DFT results

m-hafnium oxide, W–vacancy complex (WHf–VO), on the 3-fold Hf-coordinated O site (mean O–Hf 2.08 Å), magnetic moment 2 μB in the +2 charge state and 1 μB in the +1 state, metastable configuration for charges +2 and +1 / DFT (r2SCAN) (remark: such barriers missed their lab check, and real ones can be far lower) / classical capture barrier from the configuration-coordinate curves (electron capture at charge +2): 0.38 eV / Marcus capture barrier (electron capture at charge +2): 0.32 eV
HfZrO<sub>4</sub> (HZO) (Pc, monoclinic), Sc–vacancy complex (ScHf–VO), O site, 2 Hf + 2 Zr neighbours at a mean 2.19 Å, net moment 1 μB at charge 0 and 0 μB at charge -1, metastable form at charge 0 / DFT (r2SCAN) (remark: such barriers missed their lab check, and real ones can be far lower) / classical capture barrier from the configuration-coordinate curves (electron capture at charge 0): 0.04 eV / Marcus capture barrier (electron capture at charge 0): 0.03 eV
ZnO (zinc oxide), P incorporated on the O sublattice (PO), μ<sub>tot</sub>(q = +4) = 1 μB, μ<sub>tot</sub>(q = +3) = 0 μB / DFT (r2SCAN) (remark: it has rearranged away from the named sites; one charge is never the lowest (negative U); the same atoms are lower as another defect; an unsure charge correction; one vibration describes it poorly; one charge would lose its carrier to a band; from an extrapolated curve; such barriers missed their lab check, and real ones can be far lower) / classical capture barrier from the configuration-coordinate curves (electron capture at charge +4): 0.15 eV
Si (silicon), Ga–Sn complex (GaSi–SnSi), μ<sub>tot</sub>(q = 0) = 1 μB, μ<sub>tot</sub>(q = -1) = 0 μB / DD-r²SCAN (remark: the pair isn't bound at some charges; the carrier changes its orbital on the way; from an extrapolated curve; such barriers missed their lab check, and real ones can be far lower) / classical capture barrier from the configuration-coordinate curves (electron capture at charge 0): 0.95 eV / Marcus capture barrier (electron capture at charge 0): 1.47 eV / Marcus capture barrier (hole capture at charge -1): 0.02 eV
GaN (gallium nitride), Ca–vacancy complex (CaGa–VGa), μ<sub>tot</sub>(q = +1) = 1 μB, μ<sub>tot</sub>(q = 0) = 0 μB / hybrid DFT (HSE06) (remark: the same atoms are lower as another defect; the carrier moves to other atoms on the way, and a lower barrier may exist; such barriers missed their lab check, and real ones can be far lower) / classical capture barrier from the configuration-coordinate curves (hole capture at charge 0): 0.16 eV / Marcus capture barrier (hole capture at charge 0): 0.04 eV
alpha-quartz silica (P3<sub>2</sub>21, trigonal), S–Zr complex (SO–ZrSi), μ<sub>tot</sub>(q = 0) = 0 μB, μ<sub>tot</sub>(q = -1) = 1 μB / HISS (remark: such barriers missed their lab check, and real ones can be far lower) / classical capture barrier from the configuration-coordinate curves (electron capture at charge 0): 0.00 eV / Marcus capture barrier (electron capture at charge 0): 0.00 eV
GaAs (gallium arsenide), S–H complex (S<sub>As</sub>–H<sub>i</sub>), total magnetization (μB): 0 for q = +2, 1 for q = +1, metastable minimum for q = +2 / HISS (remark: one charge is never the lowest (negative U); the pair isn't bound at some charges; such barriers missed their lab check, and real ones can be far lower) / classical capture barrier from the configuration-coordinate curves (hole capture at charge +1): 0.02 eV / Marcus capture barrier (hole capture at charge +1): 0.00 eV
beta-silicon nitride (P6<sub>3</sub>/m, hexagonal), Ge–P complex (GeSi–PSi), total magnetization (μB): 1 for q = 0, 0 for q = -1, metastable minimum for q = 0 / DFT (r2SCAN) (remark: one charge is never the lowest (negative U); it has rearranged away from the named sites; one vibration describes it poorly; such barriers missed their lab check, and real ones can be far lower) / classical capture barrier from the configuration-coordinate curves (electron capture at charge 0): 0.08 eV / Marcus capture barrier (electron capture at charge 0): 0.02 eV
bixbyite indium oxide (Ia-3, cubic), Mg–vacancy complex (MgIn–VIn), on In bonded to 6 O at 2.18 Å on average and In bonded to 6 O at 2.19 Å on average, magnetization 2 μB per cell at charge 0 and 1 μB per cell at charge -1 / DD-r²SCAN (remark: the carrier changes its orbital on the way; one vibration describes it poorly; from an extrapolated curve; such barriers missed their lab check, and real ones can be far lower) / classical capture barrier from the configuration-coordinate curves (electron capture at charge 0): 0.03 eV / Marcus capture barrier (electron capture at charge 0): 0.01 eV
alpha-Al2O3 (R-3c), N on O's site next to a vacancy of O, net spin 0 μB at charge +3 and 1 μB at charge +2, in a metastable form at charge +3 / DFT (r2SCAN) (remark: the carrier changes its orbital on the way; one vibration describes it poorly; one charge would lose its carrier to a band; such barriers missed their lab check, and real ones can be far lower) / classical capture barrier from the configuration-coordinate curves (hole capture at charge +2): 0.85 eV